Computed values

| formula | system | functional | remark | log10[uptake rate on Ru(0001) / uptake rate on SiO2] at 250 °C |
|---|---|---|---|---|
| clean Ru(0001) compared with amorphous SiO2 with an OH density of 4.1 nm⁻² | initial uptake of MoOF4 with no inhibitor, precursor supplied at 10 Pa | transition-state theory on rev-vdW-DF2//r²SCAN+rVV10 (no better than guessing on published processes) | this method missed its lab check on sticking probabilities; first steps on ideal surfaces, not a film's selectivity; one patch of a glass that a learned potential made; the slab has a lower form; this approach missed its lab check on selectivity; uptake on Ru(0001) may be too high | 0.7 |